Simulation summary

Q: What does transition-state theory on optB88-vdW//r²SCAN+rVV10 (no better than guessing on published processes) give for the initial uptake of tris(acetylacetonato)ruthenium with no inhibitor on Ru(0001) (bare) vs. β-Si3N4(0001) (OH: 6.0 nm⁻², NH: 6.0 nm⁻²) (precursor partial pressure 10 Pa) (remark: r2SCAN+rVV10 missed its lab check on sticking probabilities; first steps on ideal surfaces, not a film's selectivity; the slab has a lower form; this approach missed its lab check on selectivity; uptake on Ru(0001) may be too high; uptake on hydroxylated Si3N4 may be too high)?
A: The log10 of the uptake rate on Ru(0001) over that on hydroxylated Si3N4 (150 °C) is 7.0, the log10 of the uptake rate on Ru(0001) over that on hydroxylated Si3N4 (250 °C) is 7.2 and the log10 of the uptake rate on Ru(0001) over that on hydroxylated Si3N4 (350 °C) is 7.3.